Computed values

| Formula | Space group | Case | Functional | Result |
|---|---|---|---|---|
| TiRuRhPt | Pmmm | 99Ru Mössbauer spectrum | r²SCAN | Ru Mössbauer shift δ (w.r.t. Ru metal) -0.13 mm/s; e²qQ for Ru -0.18 mm/s; EFG V_zz (Ru) -2.34 ×10²¹ V/m²; Ru-site field-gradient asymmetry parameter 0.92 |
| YMnRu | No. 74 | Ru-99 Mossbauer data | r²SCAN | Ru Mössbauer shift δ (w.r.t. Ru metal) 0.05 mm/s; e²qQ for Ru -0.37 mm/s; EFG V_zz (Ru) -4.76 ×10²¹ V/m²; Ru-site field-gradient asymmetry parameter 0.39 |
| VNiRuGe | I-4m2 | 99Ru Mössbauer spectrum | r²SCAN | Ru Mössbauer shift δ (w.r.t. Ru metal) -0.27 mm/s; e²qQ for Ru -0.02 mm/s; EFG V_zz (Ru) -0.32 ×10²¹ V/m²; Ru-site field-gradient asymmetry parameter 0.00 |
| Mn3Ru3ZnP4 | No. 187 | Ru-99 Mossbauer data | r²SCAN | Ru Mössbauer shift δ (w.r.t. Ru metal) -0.48 mm/s; e²qQ for Ru -0.57 mm/s; EFG V_zz (Ru) -7.38 ×10²¹ V/m²; Ru-site field-gradient asymmetry parameter 0.96 |
| CuRuO3 | Im-3 | 99Ru Mössbauer spectrum | r²SCAN | Ru Mössbauer shift δ (w.r.t. Ru metal) -0.29 mm/s; e²qQ for Ru -0.04 mm/s; EFG V_zz (Ru) -0.47 ×10²¹ V/m²; Ru-site field-gradient asymmetry parameter 0.00 |
| Y5RuIn4 | No. 123 | Ru-99 Mossbauer data | r²SCAN | Ru Mössbauer shift δ (w.r.t. Ru metal) -0.12 mm/s; e²qQ for Ru 0.40 mm/s; EFG V_zz (Ru) 5.11 ×10²¹ V/m²; Ru-site field-gradient asymmetry parameter 0.00 |
| BaRuV2O8 | No. 147 | Ru-99 Mossbauer data | r²SCAN | Ru Mössbauer shift δ (w.r.t. Ru metal) -0.18 mm/s; e²qQ for Ru 1.18 mm/s; EFG V_zz (Ru) 15.2 ×10²¹ V/m²; Ru-site field-gradient asymmetry parameter 0.16 |
| NbRuRhZn | No. 216 | Ru-99 Mossbauer data | r²SCAN | Ru Mössbauer shift δ (w.r.t. Ru metal) -0.33 mm/s; e²qQ for Ru 0.00 mm/s |
| TaRuPtCu | No. 216 | Ru-99 Mossbauer data | r²SCAN | Ru Mössbauer shift δ (w.r.t. Ru metal) -0.35 mm/s; e²qQ for Ru 0.00 mm/s |
| NdRu3B2 | No. 191 | Ru-99 Mossbauer data | r²SCAN | Ru Mössbauer shift δ (w.r.t. Ru metal) -0.19 mm/s; e²qQ for Ru -0.50 mm/s; EFG V_zz (Ru) -6.47 ×10²¹ V/m²; Ru-site field-gradient asymmetry parameter 0.96 |
| LaRu2In2B | No. 123 | Ru-99 Mossbauer data | r²SCAN | Ru Mössbauer shift δ (w.r.t. Ru metal) -0.46 mm/s; e²qQ for Ru -0.52 mm/s; EFG V_zz (Ru) -6.74 ×10²¹ V/m²; Ru-site field-gradient asymmetry parameter 0.38 |
| Ta2Ru6B | No. 225 | Ru-99 Mossbauer data | r²SCAN | Ru Mössbauer shift δ (w.r.t. Ru metal) -0.02 mm/s; e²qQ for Ru -0.51 mm/s; EFG V_zz (Ru) -6.53 ×10²¹ V/m²; Ru-site field-gradient asymmetry parameter 0.00 |
| Mn8Ru | No. 139 | Ru-99 Mossbauer data | r²SCAN | Ru Mössbauer shift δ (w.r.t. Ru metal) -0.08 mm/s; e²qQ for Ru -0.26 mm/s; EFG V_zz (Ru) -3.40 ×10²¹ V/m²; Ru-site field-gradient asymmetry parameter 0.00 |
| Rb6RuF12 | R-3 | 99Ru Mössbauer spectrum | r²SCAN | Ru Mössbauer shift δ (w.r.t. Ru metal) 0.08 mm/s; e²qQ for Ru 0.04 mm/s; EFG V_zz (Ru) 0.51 ×10²¹ V/m²; Ru-site field-gradient asymmetry parameter 0.00 |
| Ac2CdRuO6 | No. 14 | Ru-99 Mossbauer data | r²SCAN | Ru Mössbauer shift δ (w.r.t. Ru metal) -0.29 mm/s; e²qQ for Ru 1.32 mm/s; EFG V_zz (Ru) 17.0 ×10²¹ V/m²; Ru-site field-gradient asymmetry parameter 0.67 |
| Sm3Ru2Ge2 | No. 57 | Ru-99 Mossbauer data | r²SCAN | Ru Mössbauer shift δ (w.r.t. Ru metal) -0.19 mm/s; e²qQ for Ru 1.23 mm/s; EFG V_zz (Ru) 15.8 ×10²¹ V/m²; Ru-site field-gradient asymmetry parameter 0.47 |